Calculated properties

| compound | symmetry | functional | net spin moment [μB/atom] |
|---|---|---|---|
| SrCaTi2O6 | R3 | DFT-r2SCAN | 0.00 |
| rhombohedral Sn3Si2O25P6 | R-3, #148 | DFT-r2SCAN | 0.00 |
| hexagonal tungstic oxide | P6_3/mcm, #193 | DFT-r2SCAN | 0.00 |
| Ni4Be8Ge | I4/m | DFT-r2SCAN | 0.00 |